First-principles data

Task: estimate the r2SCAN + SOC result for electrons in SrAgSeF (space group P4/nmm).
Answer: S (900 K, doping 1e+18 cm⁻³) -492 μV K⁻¹, S (900 K, doping 1e+19 cm⁻³) -297 μV K⁻¹ and S (900 K, doping 1e+20 cm⁻³) -126 μV K⁻¹

Q: What does r2SCAN + SOC give for tetragonal ZrOTe (space group P4/nmm, #129) (remark: The undoped crystal's own electrons and holes change the coefficient by 10 μV/K or more up to 10¹⁸ per cm³ at 600 K and up to 10¹⁹ at 900 K, and the second set's often at heavier doping and lower temperature too. Those values hang on the gap, and on giving electrons and holes the same relaxation time. r2SCAN usually makes a gap too narrow. HSE06 gives these bands a gap of 1.03 eV)?
A: The a-axis electrical conductivity per relaxation time σ/τ of the undoped material at 600 K is 0.030 ×10¹⁸ per Ω m s, the a-axis electrical conductivity per relaxation time σ/τ of the undoped material at 900 K is 0.47 ×10¹⁸ per Ω m s, the intrinsic c-axis conductivity normalised by the relaxation time τ at 600 K is 0.0092 ×10¹⁸ per Ω m s and the intrinsic c-axis conductivity normalised by the relaxation time τ at 900 K is 0.13 ×10¹⁸ per Ω m s.

Q: What does r2SCAN meta-GGA give for YScIn2O6 (space group R3) (remark: signs depend on the cell's orientation)?
A: The d22 (SHG) is -0.98 pm/V, the d11 (SHG) is 0.82 pm/V, the d31 (SHG) is 0.82 pm/V and the d33 (SHG) is -0.57 pm/V.

Q: What does HSE06 + SOC give for electron carriers in luzonite-type In0.25Ga0.75As?
A: The maximum power factor per unit relaxation time (PF/τ) at 300 K is 0.91 ×10¹⁰ W/(m K² s), the maximum power factor per unit relaxation time (PF/τ) at 600 K is 5.6 ×10¹⁰ W/(m K² s) and the maximum power factor per unit relaxation time (PF/τ) at 900 K is 17 ×10¹⁰ W/(m K² s).

Q: What does r2SCAN meta-GGA give for orthorhombic Ti2S (space group Pnnm, #58) (T = 600 K)?
A: The 50% thermal conductivity accumulation frequency at 100 nm grain size is 122 cm^-1 and the 90% thermal conductivity accumulation frequency at 100 nm grain size is 211 cm^-1.

Task: estimate the r2SCAN meta-GGA result for monoclinic SrMgB2O5 (space group P2_1/c, #14).
Answer: frequency of the strongest IR mode 1151 cm^-1, IIR of the strongest band 1352 km/mol, total infrared intensity 6541 km/mol and frequency of the highest polar LO mode 1484 cm^-1

Q: What does r2SCAN meta-GGA give for orthorhombic BaNi2Si2 (space group Cmcm, #63) (remark: without LO-TO splitting)?
A: The top zone-centre optical mode is 411 cm^-1.

Q: What does r2SCAN meta-GGA give for trigonal SrMg5P4 (space group P-3m1, #164) (T = 300 K)?
A: The frequency at 50% cumulative lattice thermal conductivity is 72 cm^-1 and the frequency at 90% cumulative lattice thermal conductivity is 220 cm^-1.

Q: What does r2SCAN+rVV10 and r2SCAN give for tetragonal Ag3CuIn4Te8 (space group P-4, #81)?
A: The electron Fröhlich coupling constant is 0.111, the polaron binding energy E_pol (electron) is 2.2 meV, the m*_pol (electron) is 0.058 m0, the αh is 0.276, the polaronic binding energy of a hole is 5.6 meV and the mean LO phonon frequency ωLO is 20 meV.

Q: What does r2SCAN meta-GGA give for cubic CaCu3Rh4O12 (space group Im-3, #204) (remark: has imaginary modes; without LO-TO splitting)?
A: The top zone-centre optical mode is 680 cm^-1.

Task: estimate the r2SCAN + SOC result for valence-band holes in monoclinic GeIrTe (space group P2_1/c, #14) (remark: The undoped crystal's own electrons and holes change the coefficient by 10 μV/K or more up to 10¹⁸ per cm³ at 900 K, and the second set's often at heavier doping and lower temperature too. Those values hang on the gap, and on giving electrons and holes the same relaxation time. r2SCAN usually makes a gap too narrow. HSE06 gives these bands a gap of 1.32 eV).
Answer: maximum power factor per unit relaxation time (PF/τ) at 300 K 17 ×10¹⁰ W/(m K² s), maximum power factor per unit relaxation time (PF/τ) at 600 K 48 ×10¹⁰ W/(m K² s) and maximum power factor per unit relaxation time (PF/τ) at 900 K 72 ×10¹⁰ W/(m K² s)

Task: estimate the HSE06 + SOC result for electron carriers in triclinic Ba3P4O13 (space group P-1, #2).
Answer: S (600 K, doping 1e+18 cm⁻³) -494 μV K⁻¹, S (600 K, doping 1e+19 cm⁻³) -298 μV K⁻¹ and S (600 K, doping 1e+20 cm⁻³) -124 μV K⁻¹